Formula  Symmetry  System  Functional  Remark  Result
Ti-Al compound TiAl$_{6}$  C2/m  neutral Al-site vacancy (next to 12 Al), 56-atom cell  DFT-PBEsol  -  average DOS within approximately ±0.4 eV of the Fermi level 0.641 states/eV per atom
orthorhombic NiMnGe  Pnma  neutral Mn-site vacancy, 24-atom cell  DFT-r2SCAN  -  average DOS within approximately ±0.4 eV of the Fermi level 0.506 states/eV per atom; spin polarization near the Fermi level -23.27 %; total spin moment m$_{s}$ of the cell 23.79 Bohr magnetons; maximum site-projected spin moment 3.720 Bohr magnetons
Al (aluminium)  I4/mmm  -  LAK  -  average DOS within approximately ±0.4 eV of the Fermi level 0.330 states/eV per atom
Fe-Pd compound FePd$_{3}$  P6$_{3}$/mmc  neutral Fe antisite on the Pd site, 24-atom cell  HISS  doubtful: the cells may be in different spin or electronic states, so their differences needn't come from the stated change  average DOS within approximately ±0.4 eV of the Fermi level 0.323 states/eV per atom; spin polarization near the Fermi level -34.53 %; total spin moment m$_{s}$ of the cell 26.99 Bohr magnetons; maximum site-projected spin moment 3.660 Bohr magnetons
MoHf$_{4}$C$_{3}$N$_{2}$  R$\bar{3}$m  neutral C-site vacancy (next to 6 Hf), 30-atom cell  SG4  -  average DOS within approximately ±0.4 eV of the Fermi level 0.308 states/eV per atom
Ta-Mo compound Ta$_{2}$Mo$_{3}$  I4/mmm  -  DFT-HSE06  -  average DOS within approximately ±0.4 eV of the Fermi level 0.477 states/eV per atom
Au-Cu compound Au$_{3}$Cu$_{4}$  Fmmm  -  MS-B86bl  -  average DOS within approximately ±0.4 eV of the Fermi level 0.291 states/eV per atom
Mg-Pd-Bi compound Mg$_{2}$PdBi  P4/mmm  -  MS1  -  average DOS within approximately ±0.4 eV of the Fermi level 0.357 states/eV per atom
YHf2Ni9  C2/m  -  DFT-r2SCAN  -  average DOS within approximately ±0.4 eV of the Fermi level 0.933 states/eV per atom
Pd-Cd compound Pd$_{2}$Cd  P$\bar{1}$  -  r²SCAN+D3(BJ)  -  average DOS within approximately ±0.4 eV of the Fermi level 0.433 states/eV per atom
zirconium rhenium telluride (Zr$_{14}$ReTe$_{12}$)  I4/m  -  DFT-PBEsol  -  average DOS within approximately ±0.4 eV of the Fermi level 0.582 states/eV per atom
NbCs$_{2}$Cl$_{4}$I$_{2}$  I4/mmm  -  r²SCAN-L  -  average DOS within approximately ±0.4 eV of the Fermi level 0.812 states/eV per atom